PBEsol ΔSCF on r2SCAN+rVV10 geometries gives an O atom (in C5H2F5O2; bonded to H and C, and to Ti of the surface; donating an H bond to O) of reacted hexafluoroacetylacetone (enol) (split into C5H2F5O2 (on Ti) and F (on Ti)) on bare (100) face of TiN (coverage 0.86 per nm²) (remark: not checked against measurements; other products may be lower) a core-level O 1s binding-energy shift (relative to O bonded to H and C in gaseous Hhfac, after adding the adsorbate-free surface's work function) of -3.52 eV.

harmonic transition-state theory on rev-vdW-DF2 predicts that the step MoCl$_4$* + Si* → MoCl$_3$* + SiCl* on Mo$_3$Si(110) with Si termination (remark: this method missed its lab check on barriers) has a log10 of the forward rate constant in s⁻¹ at 200 °C, per site at unit coverages of 7.0, a log10 of the forward rate constant in s⁻¹ at 300 °C, per site at unit coverages of 8.1, a log10 of the forward rate constant in s⁻¹ at 400 °C, per site at unit coverages of 8.8 and a lg(k$_{rev}$/s⁻¹) at 300 °C, site-normalised, unit coverages of 4.6.

HSE06 on r2SCAN geometries gives an O atom (bonded to 3 In at 2.09 to 2.12 Å) in a-InGaZnO$_4$ model prepared by cooling at 3 K/ps (defect-free, quenched sample 5) (remark: such values missed their lab check; a learned potential made the glass) a ¹⁷O quadrupole coupling constant (C_Q) of 4.77 MHz.

r2SCAN ΔSCF on HSE06 geometries predicts that a Si atom (bonded to 1 O at 1.62 Å, 1 N at 1.75 Å and 2 C at 1.87 Å; 0.7 Å into the 4H-SiC from the interface) in a stack of model of the nitrided SiO$_2$–4H-SiC(11$\bar{2}$0) interface (remark: atoms' shifts narrowly missed their lab check; one small model of the interface; the frozen core made Si's shifts 12% too large in test molecules) has an E$_B$ − ⟨E$_B$⟩ for Si 2p (average taken inside the 4H-SiC) of 0.97 eV.

scalar-relativistic PBE0 gives an isolated pair of neutral Ge and Tl atoms (lowest electronic state found, spin-unrestricted) (remark: unlike r2SCAN's) a net number of unpaired spins at a separation of 0.35 Å of 3.

r2SCAN ΔSCF predicts that an In atom (with a share of the trapped electrons; neighbours O at 2.07, 2.22, 2.23 and 2.34 Å; H at 1.70 Å; nearest metal Ga at 2.88 Å; 1.7 Å from the defect) at an O vacancy holding one H (charge -1; as H on metal; the missing O was bonded to 4 In; nearest metals Ga at 1.6 Å, In at 2.2 Å, In at 2.3 Å, In at 2.6 Å and In at 3.7 Å) in amorphous indium-gallium oxide (3:1 In:Ga) (remark: not checked against measurements; a learned potential made the glass; it may ionize in a larger cell; metals trap two of the electrons, and in HSE06 such forms are almost never as stable as charge +1; without the cell's charged background, about 0.2 eV higher per unit of positive charge) has a ΔBE(In 3d) relative to the In mean in the defect-free film of 0.25 eV.

B2GP-PLYP-D3(BJ)//ωB97X-D3(BJ) predicts that gaseous Pb(OH)3 (name: trihydroxolead) (remark: not checked against measurements) has an IE_v of 9.47 eV, a first adiabatic ionization energy of 8.71 eV, a vertical electron affinity of 3.06 eV, an AEA of 3.73 eV and a VDE (anion) of 4.13 eV.

r2SCAN+rVV10 predicts that a freestanding AlN thin film with (0001) orientation and 6 cation layers derived from the wurtzite structure (P63mc) (2×2 cell, with 2 × (Cl⁻ added on the positive face and H⁺ added on the negative face) per 33 Å² cell) (remark: not checked against measurements) has a mean metal–ligand bond distance ⟨d⟩ in metal layer 1 numbered from the positive polar face of 1.925 Å, a mean metal–ligand bond distance ⟨d⟩ in metal layer 2 numbered from the positive polar face of 1.866 Å, a mean metal–ligand bond distance ⟨d⟩ in metal layer 3 numbered from the positive polar face of 1.868 Å, a mean metal–ligand bond distance ⟨d⟩ in metal layer 4 numbered from the positive polar face of 1.870 Å, a mean metal–ligand bond distance ⟨d⟩ in metal layer 5 numbered from the positive polar face of 1.868 Å and a mean metal–ligand bond distance ⟨d⟩ in metal layer 6 numbered from the positive polar face of 1.858 Å.

HSE06+rVV10 on r2SCAN+rVV10 geometries predicts that one Ru atom on free-standing monolayer 1H-MoS2 with a 21.8° tilt boundary of pentagons and heptagons, with Mo-Mo bonds (remark: the same calculation in r2SCAN+rVV10 missed its lab check) has an adsorption energy at the most stable site, relative to the isolated atom (positive = bound) of 5.60 eV, an E$_{TS}$ (through-sheet penetration, free atom = 0) of -4.43 eV, a ΔE$_{min}$ (ref. adatom on pristine sheet) of -3.11 eV and an energy at the through-sheet saddle point with respect to an adatom on the defect-free sheet of -1.94 eV.

DD-RSH-CAM gives $\mathrm{N_{Se}}$ in wurtzite cadmium selenide (remark: a lower state may be missing; this method missed its lab check on levels) a zero-phonon line (ZPL) for electron capture at q = 0 of 1.24 eV, a structural relaxation energy after a defect of charge 0 captures an electron of 1.90 eV, a ⟨ħω⟩ (e⁻ capture, initial q = 0) of 10 meV, a lower bound on the Huang–Rhys factor S for electron capture in charge state 0 of 193.9 and a classical activation energy for non-radiative electron capture by a centre of charge 0 of 0.06 eV.

DFT-HSE06 gives lanthanum nickel carbide (La$_2$Ni$_5$C$_3$) (space group #127) (r2SCAN structure) an average Fermi velocity of 3.14 ×10⁵ m/s.

PBEsol + spin-orbit coupling + Landauer transport predicts that two CsCl-type IrAl(110) crystals separated by 7 atomic planes of rock-salt TiN(111) with Ti termination (listed from the bottom up, matched at 6:10:6 surface cells, strained by up to 1.3%, each crystal's close-packed rows turned from the last one's by 19° then 19°) (remark: the same calculation in r2SCAN missed its lab check on sharp joins of pure metals; an idealized interface) has an AR of 12.8 fΩ m², an average electron reflection coefficient of 79.6 % and an area-normalised Landauer conductance, G/A of 0.06214 ×10¹⁵ S/m².

PBE0-D3(BJ) on r2SCAN+rVV10 geometries gives the reaction Si-C + HF → Si-F + H-C of one molecule with one Si-C bond in amorphous silicon oxycarbide with 9% C and no H (modelled as Si42C10O64) (at one 1.89 Å bond picked as typical, with the attacked Si bonded to 2 O and 2 C, and the leaving C to 4 Si at angles of 82°, 112° and 120° to the bond) (remark: the same calculation in r2SCAN+rVV10 missed its lab check on reaction energies; the glass is a bond-switching model) a ΔE$_{rxn}$ (vs. free molecule + empty glass, negative = favourable) of -0.21 eV.

DFT-r2SCAN gives mode I cleavage on (211) in iridium (Ir) (space group #225) (cut between atomic planes 0.78 Å apart) a broken-bond density of 55.3 per nm² and a longitudinal elastic constant normal to the plane of 721 GPa.

scalar-relativistic LDA predicts that a pair of neutral Al and Os atoms in vacuum (lowest electronic state found, head-on collision, by centre-of-mass energy) (remark: not checked against measurements; lacks spin-orbit coupling, which matters here) has an internuclear separation at closest approach for E = 1 eV of 1.697 Å, an internuclear separation at closest approach for E = 3 eV of 1.634 Å, an internuclear separation at closest approach for E = 10 eV of 1.482 Å, an internuclear separation at closest approach for E = 30 eV of 1.273 Å and an internuclear separation at closest approach for E = 100 eV of 1.016 Å.

HSE06 ΔSCF on r2SCAN+rVV10 geometries gives a surface O atom (bonded to 2 Hf, and to Hf of the adsorbate; 0.7 Å below the adsorbate-free surface's top heavy atom) beside the adsorbed product of the step O-H* + O-Hf(NEtMe)3* → (O)2Hf(NEtMe)2* + HNEtMe (earlier: Hf(NEtMe)4 binds at O-H and loses NEtMe as HNEtMe) on hydroxylated ($\bar{1}$11) surface of monoclinic HfO$_2$ with 2.3 terminal and 2.3 bridging OH groups per nm² (coverage 0.76 per nm²) (remark: its lab check passed, but had no case like this; the product may have lower forms) an E$_B$(O 1s) (adsorbate-free surface E$_{vac}$ = 0, calibrated to one experimental line) of 535.11 eV and a ΔE$_B$(O 1s) relative to the substrate line of -0.09 eV.